Computed values

When diffusion of N along the (10-12)[1-210] symmetric tilt GB in hcp Ru is calculated with r2SCAN meta-GGA (remark: this method missed its lab check), the migration barrier of the interstitial N (along [1-210]) is 0.76 eV and the migration barrier of the interstitial N (along [10-1-1]) is 1.96 eV.
We ran DFT (PBEsol) on N migration along the Σ5 (210)[001] symmetric tilt grain boundary in fcc Ag (remark: the same calculation in r2SCAN missed its lab check) and found that its migration barrier of the interstitial N (along [001]) is 0.27 eV and its migration barrier of the interstitial N (along [1-20]) is 0.42 eV.